According to DFT-r2SCAN, Sc3AsTe3 in P21/m (temperature: 300) has a four-phonon contribution to the total scattering rate of heat-carrying phonons at room temperature (BTE, r2SCAN) of 4.4 % and a thermal-conductivity-weighted median phonon mean free path at room temperature from r2SCAN BTE calculations of 41.5 nm. At the r2SCAN+rVV10 level, Cu2HgGeTe4 in I-4 (temperature: 300) shows a four-phonon contribution to the total scattering rate of heat-carrying phonons at room temperature (BTE, r2SCAN) of 18.8 % and a thermal-conductivity-weighted median phonon mean free path at room temperature from r2SCAN BTE calculations of 74.5 nm. At the r2SCAN+rVV10 level, telluronevskite (Bi3TeSe2) in P-3m1 (temperature: 300) shows a four-phonon contribution to the total scattering rate of heat-carrying phonons at room temperature (BTE, r2SCAN) of 10.3 % and a thermal-conductivity-weighted median phonon mean free path at room temperature from r2SCAN BTE calculations of 16.7 nm. According to DFT-r2SCAN, Gd3GaO in Pnma (temperature: 300) has a four-phonon contribution to the total scattering rate of heat-carrying phonons at room temperature (BTE, r2SCAN) of 4.5 % and a thermal-conductivity-weighted median phonon mean free path at room temperature from r2SCAN BTE calculations of 29.4 nm. According to DFT-r2SCAN, Y3GaTe2 in C2/m (temperature: 300, grain: 20) has a four-phonon contribution to the total scattering rate of heat-carrying phonons at room temperature (BTE, r2SCAN) of 10.8 % and a thermal-conductivity-weighted median phonon mean free path at room temperature from r2SCAN BTE calculations of 28.6 nm. At the DFT-r2SCAN level, ScIn3S6 in I41/amd (temperature: 300) shows a four-phonon contribution to the total scattering rate of heat-carrying phonons at room temperature (BTE, r2SCAN) of 7.0 % and a thermal-conductivity-weighted median phonon mean free path at room temperature from r2SCAN BTE calculations of 71.2 nm. According to DFT-r2SCAN, Ca4Al6O12Te in I-43m has a four-phonon contribution to the total scattering rate of heat-carrying phonons at room temperature (BTE, r2SCAN) of 20.0 %. At the r2SCAN+D4 level, Ge5Te6 in R-3m shows a four-phonon contribution to the total scattering rate of heat-carrying phonons at room temperature (BTE, r2SCAN) of 11.2 % and a thermal-conductivity-weighted median phonon mean free path at room temperature from r2SCAN BTE calculations of 9.3 nm.